First-principles data

- HfTiN₂ [P6₃/mmc, #194]: DFT (r2SCAN) B_0 266 GPa
- MgBe₂S₃ [Cmc2₁, #36]: r2SCAN+rVV10 B_0 84 GPa
- Ba₃Pb₃Ti₅GeO₁₈ [Cm, #8]: DFT (r2SCAN) B_0 80 GPa
- Mg₃B₂ [R3̄m, #166]: r2SCAN+rVV10 B_0 79 GPa
- Bi₆Mo₂TeO₁₈ [P1, #1]: DFT (r2SCAN) B_0 57 GPa
- Ta₅W₈Cu [P4/mmm, #123]: DFT (r2SCAN) B_0 264 GPa
- AgAl₂AsTe₂ [I4̄m2, #119]: r2SCAN+rVV10 B_0 58 GPa
- CdZnAs4 [P41]: r2SCAN+rVV10 B_0 58 GPa
- Cu2HfTe3 [C2/m]: r2SCAN+rVV10 B_0 53 GPa
- La₂Pd₅Au₁₂ [R3̄m, #166]: DFT (r2SCAN) B_0 129 GPa
- AlZr₆N₈ [P3m1, #156]: DFT (r2SCAN) B_0 195 GPa
- AlGeAs [Imm2, #44]: r2SCAN+rVV10 B_0 74 GPa
- HfNb₅InSb [Pmm2, #25]: DFT (PBEsol) B_0 163 GPa
- Be₅Te₄Se [I4̄m2, #119]: r2SCAN+rVV10 B_0 64 GPa
- SrNiH₃ [P6₃/mmc, #194]: DFT (r2SCAN) B_0 77 GPa
- Ta4OsSi3 [I4/mcm]: DFT (r2SCAN) B_0 243 GPa
- Ag₃GeF₇ [Cm, #8]: DFT (r2SCAN) B_0 45 GPa
- MgIn₂GeP₄ [Pmn2₁, #31]: DFT (r2SCAN) B_0 69 GPa
- Y2WO6 [P212121]: DFT (r2SCAN) B_0 148 GPa
- SrMg₂Ag₄ [I4/mmm, #139]: DFT (r2SCAN) B_0 57 GPa
- TaPd2Pt [I4/mmm]: DFT (r2SCAN) B_0 248 GPa
- CsPt₄HgAs [Cmmm, #65]: DFT (r2SCAN) B_0 47 GPa
- Cs₄Pd [I4/mmm, #139]: r2SCAN+rVV10 B_0 3 GPa
- Li₁₆BeCl₁₈ [C222, #21]: DFT (r2SCAN) B_0 25 GPa